Calculations on the reaction MoCp(CO)2(NO)* + O* → Mo(cyclo[CCHCHCHCH])(CO)2(NO)* + OH* on Mo(110) with r²SCAN+rVV10//rev-vdW-DF2 (remark: this method puts whole depositions too far uphill; a ligand is bound by another atom than usual) yield a reaction energy with each species adsorbed separately of 0.81 eV.